Calculated properties

Formula & System & Functional & Remark & Result \\
\hline
hydroxylated anatase TiO$_{2}$(001) slab with 4.7 terminally bound OH per nm² of surface & Ti atom (in C12H21O2Ti; bonded to 2 O and 5 C, and to O of the surface) of the adsorbed product of the step O-H* + Ti(C5Me5)(OMe)3 → O-Ti(C5Me5)(OMe)2* + MeOH, surface coverage 0.78 nm⁻² & PBEsol ΔSCF on r²SCAN+rVV10 geometries & not checked against measurements; the real surface's full reconstruction is left out; the product may have lower forms; less sure for a transition metal in a compound & core-level Ti 2p3/2 binding-energy shift (relative to Ti bonded to 3 O and 5 C in gaseous Ti(C5Me5)(OMe)3) 0.46 eV \\
bare, unpassivated (001) surface of the C54 polymorph of TiSi$_{2}$ & surface Ti atom (bonded to 8 Si, and to Cl of the adsorbate; level with the adsorbate-free surface's top heavy atom; one of 3 alike) beside reacted WCl5 (split into Cl4W (on Si and Ti) and Cl (on Ti)), surface coverage 0.64 nm⁻² & RPBE ΔSCF on r²SCAN+rVV10 geometries & its lab check passed, but had no case like this; the thin slab distorts; the surface is metastable, as it has a lower form; other products may be lower & core-level Ti 2p3/2 binding-energy shift (relative to the substrate's own line) 0.56 eV \\